DFT results

- α-Al2O3 [R-3c, #167], F–vacancy defect pair (FO–VO), net spin 1 μB at charge 0 and 0 μB at charge -1: DFT (r2SCAN) mass-weighted displacement ΔQ between the charge states (0/-1) 1.50 amu^½ Å, largest displacement of an atom between the charge states (0/-1) 0.16 Å
- 4H-SiC, Si–H defect pair (Si(C)–H(i)), on the hexagonal site of C, net spin 0 μB at charge +1 and 1 μB at charge 0, in a metastable form at charge +1: DFT (r2SCAN) (remark: one charge is never the lowest (negative U)) mass-weighted displacement ΔQ between the charge states (+1/0) 1.73 amu^½ Å, largest displacement of an atom between the charge states (+1/0) 1.25 Å
- α-quartz SiO2 [P3221], P on Si's site next to interstitial H, net spin 1 μB at charge -1 and 0 μB at charge -2, in a metastable form at charge -1: hybrid DFT (HSE06) (remark: one charge is never the lowest (negative U); the pair isn't bound at some charges) mass-weighted displacement ΔQ between the charge states (-1/-2) 4.02 amu^½ Å, largest displacement of an atom between the charge states (-1/-2) 0.40 Å
- wurtzite GaN [P63mc], Cd on Ga's site next to Cd on Ga's site, net spin 3 μB at charge +1 and 2 μB at charge 0: DFT (r2SCAN) (remark: the spin is unsure; one charge would lose its carrier to a band) mass-weighted displacement ΔQ between the charge states (+1/0) 0.57 amu^½ Å, largest displacement of an atom between the charge states (+1/0) 0.03 Å
- monoclinic ZrO2 [P21/c], Pd on Zr's site, net spin 0 μB at charge -2 and 1 μB at charge -3: hybrid DFT (HSE06) mass-weighted displacement ΔQ between the charge states (-2/-3) 1.96 amu^½ Å, largest displacement of an atom between the charge states (-2/-3) 0.21 Å
- monoclinic Ga2O3, Li–H defect pair (Li(Ga)–H(i)), on the Ga site with 4 O neighbours at a mean 1.84 Å, net spin 2 μB at charge +1 and 1 μB at charge 0: DFT (r2SCAN) mass-weighted displacement ΔQ between the charge states (+1/0) 2.09 amu^½ Å, largest displacement of an atom between the charge states (+1/0) 0.23 Å
- AlN, Mn-for-Al substitution (MnAl), net spin 2 μB at charge +2 and 3 μB at charge +1: DD-r2SCAN mass-weighted displacement ΔQ between the charge states (+2/+1) 1.11 amu^½ Å, largest displacement of an atom between the charge states (+2/+1) 0.15 Å
- monoclinic HfO2, Sc–Cu defect pair (Sc(Hf)–Cu(i)), net spin 1 μB at charge +1 and 0 μB at charge 0: DD-r2SCAN mass-weighted displacement ΔQ between the charge states (+1/0) 5.41 amu^½ Å, largest displacement of an atom between the charge states (+1/0) 0.57 Å
- zinc-blende GaAs [F-43m], Sn on As's site, net spin 1 μB at charge 0 and 0 μB at charge -1: DD-r2SCAN mass-weighted displacement ΔQ between the charge states (0/-1) 1.65 amu^½ Å, largest displacement of an atom between the charge states (0/-1) 0.08 Å
- diamond cubic Si [Fd-3m], Ge on Si's site next to interstitial Si, net spin 0 μB at charge +2 and 1 μB at charge +1: hybrid DFT (HSE06) (remark: one charge is never the lowest (negative U)) mass-weighted displacement ΔQ between the charge states (+2/+1) 2.89 amu^½ Å, largest displacement of an atom between the charge states (+2/+1) 0.47 Å